At the HSE06 level, Cl(O)-Ca(Al) in corundum (aluminium oxide) (charge +2, spin 1, about C1 symmetry, nucleus: O with 3 Al at 1.85 to 1.93 Å, 1 Ca at 2.09 Å and 1 O at 2.11 Å, 2.11 Å from the atom with the most spin) shows a l = 1 component of the spin population in the atom's PAW sphere of 0.309 electrons. According to HSE06, the Tc(Zr) defect in m-zirconium oxide (charge 0, spin 3/2, about C1 symmetry, nucleus: O with 1 Tc at 1.94 Å and 2 Zr at 2.07 to 2.18 Å, 1.94 Å from the atom with the most spin) has a l = 1 component of the spin population in the atom's PAW sphere of 0.062 electrons. At the HSE06 level, Zr(Hf)-Ta(Hf) in monoclinic hafnium dioxide (charge -1, spin 1, about C1 symmetry, nucleus: O with 2 Hf at 2.00 to 2.08 Å and 1 Ta at 2.12 Å, 2.12 Å from the atom with the most spin) shows a l = 1 component of the spin population in the atom's PAW sphere of 0.008 electrons.